Calculated properties

At the transition-state theory on optB88-vdW//r²SCAN+rVV10 level, the reaction Ru(EtCp)(NC4H4) → Ru(EtCp)* + NC4H4* (Ru(EtCp)(NC4H4) = (ethylcyclopentadienyl)(pyrrolyl)ruthenium) at a full inhibitor layer of acetylacetone (enol) (bound by Hacac → C5H7O2* + ½ H2; 3.4 per nm²) on TiN (100), bare (at a gas pressure of 10 Pa, in a 1.78 nm² simulation cell) (remark: not checked against measurements; a surface atom is drawn up, over an unknown barrier; from a constrained structure, not a true saddle; its electronic state is in doubt; with estimated vibrations) shows a decadic logarithm of the rate coefficient in s⁻¹ for reaction out of the adsorbed state at 250 °C of -49.9.
According to transition-state theory on rev-vdW-DF2//r²SCAN+rVV10, the reaction [C6H6N]* + CoCp(CO)2 → C5H5* + [C6H6N]Co(CO)2 (CoCp(CO)2 = dicarbonyl(cyclopentadienyl)cobalt) at a full inhibitor layer of aniline (bound by aniline → C6H6N* + ½ H2; 5.4 per nm²) on clean (111) facet of Cu (at a gas pressure of 10 Pa, in a 1.48 nm² simulation cell) (remark: not checked against measurements; from a constrained structure, not a true saddle; the top may be a constrained point on the way into the layer; with estimated vibrations) has a decadic logarithm of the rate coefficient in s⁻¹ for reaction out of the adsorbed state at 250 °C of -57.0.
At the transition-state theory on ωB97M-V//r²SCAN+rVV10 level, the reaction O-H* + Ir(MeCp)(chd) → O-Ir(MeCp)(chd·H)* (Ir(MeCp)(chd) = (1,3-cyclohexadiene)(methylcyclopentadienyl)iridium) at a full inhibitor layer of (dimethylamino)trimethylsilane (bound by SiMe3(NMe2) + H* → SiC3H9* + C2H7N; 0.7 per nm²) on methylated amorphous SiO2 as a model for SiOCH, with 2.8 Si–CH3 nm⁻² and 1.4 OH nm⁻² (at a gas pressure of 10 Pa, in a 1.45 nm² simulation cell) (remark: not checked against measurements; one patch of a glass that a learned potential made; the slab may have a lower form; with estimated vibrations) shows a decadic logarithm of the rate coefficient in s⁻¹ for reaction out of the adsorbed state at 250 °C of -7.3.
According to transition-state theory on rev-vdW-DF2//r²SCAN+rVV10, the reaction RuCp2 → Ru(C5H5)* + C5H5* (RuCp2 = bis(cyclopentadienyl)ruthenium) on Ru(0001) with 1 ML of H in fcc hollow sites (at a gas pressure of 10 Pa, in a 1.01 nm² simulation cell) (remark: this method missed its lab check on sticking probabilities; another reaction may be faster; the saddle covers only part of the step; the saddle may be that of another motion; with estimated vibrations) has a decadic logarithm of the rate coefficient in s⁻¹ for reaction out of the adsorbed state at 250 °C of -6.8.
According to transition-state theory on optB88-vdW//r²SCAN+rVV10, the reaction O-[C4H12NSi]* + Ru(EtCp)2 → O-Ru(EtCp)* + [C4H12NSi]EtCp (Ru(EtCp)2 = bis(ethylcyclopentadienyl)ruthenium) at a full inhibitor layer of bis(dimethylamino)dimethylsilane (bound by SiMe2(NMe2)2 + H* → SiC4H12N* + C2H7N; 2.0 per nm²) on amorphous MoO3 surface bearing 4.1 OH groups per square nanometer, a model of the native oxide on Mo metal (at a gas pressure of 10 Pa, in a 1.46 nm² simulation cell) (remark: not checked against measurements; a structure isn't fully relaxed; from a constrained structure, not a true saddle; one patch of a glass that a learned potential made; with estimated vibrations) has a decadic logarithm of the rate coefficient in s⁻¹ for reaction out of the adsorbed state at 250 °C of -14.4.
According to transition-state theory on rev-vdW-DF2//r²SCAN+rVV10, the reaction [C4H9S]* + HfCp(NMe2)3 → NMe2* + [C4H9S]Hf(C5H5)(NMe2)2 (HfCp(NMe2)3 = (cyclopentadienyl)tris(dimethylamido)hafnium) at a full inhibitor layer of butanethiol (bound by BuSH → C4H9S* + ½ H2; 6.1 per nm²) on clean (110) facet of W (at a gas pressure of 10 Pa, in a 1.48 nm² simulation cell) (remark: not checked against measurements; an inhibitor lifts off the surface, over an unknown barrier; from a constrained structure, not a true saddle; with estimated vibrations) has a decadic logarithm of the rate coefficient in s⁻¹ for reaction out of the adsorbed state at 250 °C of -76.2.
At the transition-state theory on rev-vdW-DF2//r²SCAN+rVV10 level, the reaction MoF6 → MoF5* + F* at a full inhibitor layer of acetic acid (bound by AcOH → C2H3O* + O* + ½ H2; 3.9 per nm²) on clean (110) facet of Mo (at a gas pressure of 10 Pa, in a 1.54 nm² simulation cell) (remark: not checked against measurements; from a constrained structure, not a true saddle; the adsorbed precursor is ionized, so this holds only at about one per cell; with estimated vibrations) shows a decadic logarithm of the rate coefficient in s⁻¹ for reaction out of the adsorbed state at 400 °C of 10.2.
At the transition-state theory on HSE06-D3(BJ)//r²SCAN+rVV10 level, the reaction O-[C3H9Si]* + GaMe3 → O-GaMe2* + [C3H9Si]Me (GaMe3 = trimethylgallium) at a full inhibitor layer of (dimethylamino)trimethylsilane (bound by SiMe3(NMe2) + H* → SiC3H9* + C2H7N; 2.5 per nm²), less one molecule per cell, on amorphous HfO2 with 6.7 OH per nm² (1.19 nm² cell, gas at 10 Pa) (remark: not checked against measurements; one patch of a glass that a learned potential made; with estimated vibrations) shows a decadic logarithm of the rate coefficient in s⁻¹ for reaction out of the adsorbed state at 250 °C of -10.4.
At the transition-state theory on rev-vdW-DF2//r²SCAN+rVV10 level, the reaction N-H* + Ru(dmbd)(CO)3 → N-Ru(CO)3(dmbd·H)* (Ru(dmbd)(CO)3 = tricarbonyl(2,3-dimethylbutadiene)ruthenium) on Si(100)-(2×1), with one NH2 and one H on each dimer, and every NH2 on the same side of the row (1.18 nm² cell, gas at 10 Pa) (remark: this method missed its lab check on sticking probabilities; a lower path may exist; with estimated vibrations) shows a decadic logarithm of the rate coefficient in s⁻¹ for reaction out of the adsorbed state at 250 °C of -2.9.
According to transition-state theory on HSE06-D3(BJ)//r²SCAN+rVV10, the reaction Ru(cymene)(chd) → Ru(cymene)* + chd (Ru(cymene)(chd) = (1,3-cyclohexadiene)(p-cymene)ruthenium) on a-Si3N4 with 4.3 NH2/nm² and 4.3 NH/nm² (at a gas pressure of 10 Pa, in a 1.16 nm² simulation cell) (remark: r2SCAN+rVV10 missed its lab check on sticking probabilities; a lower path may exist; its edge-sharing tetrahedra may be unusually reactive; one patch of a glass that a learned potential made; the slab has a lower form) has a decadic logarithm of the rate coefficient in s⁻¹ for reaction out of the adsorbed state at 250 °C of -16.9.
According to transition-state theory on rev-vdW-DF2//r²SCAN+rVV10, the reaction O-[C3H9Si]* + Ru(EtCp)2 → O-Ru(EtCp)* + [C3H9Si]EtCp (Ru(EtCp)2 = bis(ethylcyclopentadienyl)ruthenium) at a full inhibitor layer of (dimethylamino)trimethylsilane (bound by SiMe3(NMe2) + H* → SiC3H9* + C2H7N; 2.8 per nm²), less one molecule per cell, on wurtzite CoO(0001) with 5.7 bridging OH per nm² (a model of cobalt's native oxide) (1.40 nm² cell, gas at 10 Pa) (remark: not checked against measurements; a higher saddle may lie on the way; from a constrained structure, not a true saddle; this method nearly closes the oxide's gap; with estimated vibrations) has a decadic logarithm of the rate coefficient in s⁻¹ for reaction out of the adsorbed state at 250 °C of -23.2.
At the transition-state theory on ωB97M-V//r²SCAN+rVV10 level, the reaction O-H* + Ru(EtCp)(NC4H4) → O-Ru(NC4H4)* + EtCpH (Ru(EtCp)(NC4H4) = (ethylcyclopentadienyl)(pyrrolyl)ruthenium) on hydroxylated monoclinic ZrO2(-111), with 4.5 bridging OH per nm² (1.33 nm² cell, gas at 10 Pa) (remark: r2SCAN+rVV10 missed its lab check on sticking probabilities; a higher saddle may lie on the way) shows a decadic logarithm of the rate coefficient in s⁻¹ for reaction out of the adsorbed state at 250 °C of -10.7.
At the transition-state theory on HSE06-D3(BJ)//r²SCAN+rVV10 level, the reaction MoO2(acac)* + H2 → MoHO(OH)(acac)* on a-Ta2O5 at 4.7 OH nm⁻² with surface-bound O-MoO2(acac)* from the MoO2(acac)2 + O-H* ligand-exchange step with Hacac elimination (at a gas pressure of 10 Pa, in a 1.27 nm² simulation cell) (remark: not checked against measurements; one patch of a glass that a learned potential made; the precursor's own reaction is doubtful; the reference surface relaxed to a lower form; the slab has a lower form; with estimated vibrations) shows a decadic logarithm of the rate coefficient in s⁻¹ for reaction out of the adsorbed state at 250 °C of -5.4.
According to transition-state theory on rev-vdW-DF2//r²SCAN+rVV10, the reaction MoO2Cl2 → MoO2Cl* + Cl* at a full inhibitor layer of pyridine (bound by pyridine → C5H4N* + ½ H2; 5.2 per nm²) on pristine cubic TaN(100), distorted (at a gas pressure of 10 Pa, in a 1.54 nm² simulation cell) (remark: not checked against measurements; the adsorbed precursor is ionized, so this holds only at about one per cell; the ideal slab's distortion is peculiar to this cell; the reference layer relaxed to a lower form; with estimated vibrations) has a decadic logarithm of the rate coefficient in s⁻¹ for reaction out of the adsorbed state at 400 °C of -12.3.